Simulation summary

Task: estimate the transition-state theory on HSE06-D3(BJ)//r²SCAN+rVV10 result for bis(ethylcyclopentadienyl)ruthenium adsorbed on a full inhibitor layer of butanethiol (bound by BuSH + OH* → C4H9S* + H2O; 3.3 per nm²) on amorphous HfO2 with 6.7 OH per nm² (1.19 nm² cell) (remark: not checked against measurements; one patch of a glass that a learned potential made; with estimated vibrations).
Answer: Arrhenius activation energy Ea,des for desorption of the intact molecule, T = 250 °C 0.72 eV, log10 k_des (k_des in s⁻¹) for desorption of the intact molecule at 150 °C 9.7, log10 k_des (k_des in s⁻¹) for desorption of the intact molecule at 250 °C 11.3 and log10 k_des (k_des in s⁻¹) for desorption of the intact molecule at 350 °C 12.4

Q: What does transition-state theory on optB88-vdW//r²SCAN+rVV10 give for (cyclopentadienyl)tris(dimethylamido)hafnium adsorbed on a full inhibitor layer of acetic acid (bound by AcOH + OH* → C2H3O2* + H2O; 3.4 per nm²), less one molecule per cell, on a-SiO₂ (4.1 OH/nm²) (1.45 nm² cell) (remark: not checked against measurements; one patch of a glass that a learned potential made; the slab has a lower form; with estimated vibrations)?
A: The Arrhenius activation energy Ea,des for desorption of the intact molecule, T = 250 °C is 1.10 eV, the log10 k_des (k_des in s⁻¹) for desorption of the intact molecule at 150 °C is 6.0, the log10 k_des (k_des in s⁻¹) for desorption of the intact molecule at 250 °C is 8.5 and the log10 k_des (k_des in s⁻¹) for desorption of the intact molecule at 350 °C is 10.2.